We ran r²SCAN+D3(BJ)-ATM on Cd2CuP2O8(001) [P-1, #2] (13.0 Å slab) and found that its EA is 4.85 eV.
We ran rVV10 on a freestanding sheet of Ga2SeS [Pmn21, #31] (number of layers: 2) and found that its EA is 4.41 eV.
We ran N12-SX on the (11-20) surface of Ca2Cu2PAs [P-6m2] (4.1 Å film) and found that its EA is 2.42 eV.
We ran HSE on In2GeS(110) [I-42d, #122] (8.5 Å slab) and found that its EA is 3.67 eV.
We ran GGA-PBEsol on NaCl-type strontium sulfide(110) (4.2 Å slab) and found that its EA is 1.89 eV.
We ran HSE12 on the (001) surface of AuAsTe [C2/m] (6.6 Å film) (remark: doubtful: this k-mesh is coarse for a metal) and found that its EA is 4.21 eV.
We ran DFT-LDA on a freestanding sheet of La2PbI2 [P-3m1, #164] (number of layers: 2) and found that its EA is 4.57 eV.
We ran PBEsol+SOC on the (110) facet of AlAs (aluminum arsenide) (8.0 Å slab) and found that its EA is 4.27 eV. Experimentally, AlAs (F-43m) has an electron affinity of 3.5 eV (approximate value).
When a (110)-oriented film of Pb3S2I2 (roughly 12 angstroms thick, using the ordered phase's crystallographic axes, outermost lead atoms replaced by tin) is calculated with r²SCAN, the EA is 3.66 eV.
We ran r²SCAN+D4 on the (100) surface of CdZn2O3 [I-4m2] (9.9 Å film) and found that its EA is 4.88 eV.
When RbMgBi(100) [P4/nmm, #129] (12.4 Å slab) is calculated with revTPSS, the EA is 2.83 eV.
We ran r²SCAN on the (110) surface of CsO [Cmce] (10.6 Å film) and found that its EA is 0.46 eV.
We ran HSE03 on InGa3N2As2(11-20) [P3m1, #156] (9.1 Å slab) and found that its EA is 4.32 eV.
When a freestanding sheet of CaSb2O4 [C2/m, #12] (number of layers: 1) is calculated with rVV10, the EA is 2.34 eV.
When the (110) facet of Si (silicon) [P21/m, #11] (9.7 Å layer with hydrogen surface passivation) is calculated with HISS, the EA is 3.37 eV.
We ran GGA-PBEsol on Al at the Ge position (AlGe) in a sheet of GeSe (germanium selenide) (6.25% Al doping) (remark: doubtful) and found that its EA is 3.84 eV.
When the (110) facet of CaTiF6 (calcium hexafluorotitanate) [Fm-3m, #225] (11.6 Å slab) is calculated with HSE, the EA is 4.36 eV.
We ran HSE on Pb3SSe2(010) [P21/m, #11] (6.4 Å slab) and found that its EA is 3.71 eV.
When K2NiF4-type barium orthostannate(100) (8.3 Å slab) is calculated with MS1, the EA is 1.55 eV.
When a freestanding sheet of Pt3TeS2Se3 [Cm, #8] (number of layers: 1) is calculated with BEEF-vdW (remark: doubtful), the EA is 4.38 eV.
When a sheet of HfZrSe3Te [C2/m] (3 layers) is calculated with HSE06+D3, the EA is 5.08 eV.
We ran HSE on Cd4ZnS5(100) [Imm2, #44] (8.1 Å slab) and found that its EA is 3.84 eV.
When a sheet of WSTe [R3m] (4 layers) is calculated with r²SCAN+rVV10+SOC (remark: doubtful), the EA is 3.24 eV.
When Pb2SSe(110) [I41/amd, #141] (8.5 Å slab) is calculated with HSE, the EA is 3.15 eV.